Q: What does HSE06 on r²SCAN+rVV10 geometries give for B-doped rocksalt AlN with 2.08% of the cation sites substituted (σ = 0, single SQS configuration, Al47BN48) (remark: not checked against measurements)?
A: The highest filled level relative to the wurtzite phase's (aligned at the anions) is 0.89 eV and the lowest empty level relative to the wurtzite phase's (aligned at the anions) is 0.17 eV.

Task: estimate the r²SCAN+rVV10 result for a 3-atom Ir cluster on β-Si3N4(0001) with 6.0 Si-H and 6.0 NH per nm² (lowest-energy structure found, surface reactions included) (remark: it reacts with the surface, and a lower structure may well be missing).
Answer: shortest Ir-Ir distance within the cluster 2.59 Å, shortest distance to a surface H atom 1.61 Å, net Bader charge on the cluster -1.36 e, net Hirshfeld spin moment on the cluster 2.7 μB and adhesion energy against the free cluster frozen in this shape (positive if bound) 9.40 eV

Task: estimate the harmonic transition-state theory on optB88-vdW//rev-vdW-DF2 result for the reaction NH2* + O* → NH* + OH* on Al-terminated γ-TiAl(110) (remark: the same calculation in rev-vdW-DF2 missed its lab check on barriers; the saddle has no imaginary mode on a rigid slab; a lower minimum lies just before the saddle).
Answer: log10 of the forward rate constant in s⁻¹ (200 °C, per site at unit coverages) 2.5, log10 of the forward rate constant in s⁻¹ (300 °C, per site at unit coverages) 4.2 and log10 of the forward rate constant in s⁻¹ (400 °C, per site at unit coverages) 5.5

Q: What does HSE06 give for the H_i–N_O complex in tetragonal germanium(IV) oxide (charge +1, spin 1/2, about Cs symmetry, nucleus: O with 3 Ge at 1.88 to 1.91 Å, 2.69 Å from the atom with the most spin, mean of 2 alike)?
A: The isotropic ¹⁷O hyperfine coupling a is -1.65 MHz, the axial ¹⁷O hyperfine coupling b (A∥ = a + 2b) is -2.39 MHz, the quadrupole coupling eQVzz/h of ¹⁷O is 7.73 MHz, the field-gradient asymmetry η is 0.09, the net spin on the atom (in its Voronoi cell) is 0.010 electrons and the net p spin on the atom (in its PAW sphere) is 0.009 electrons.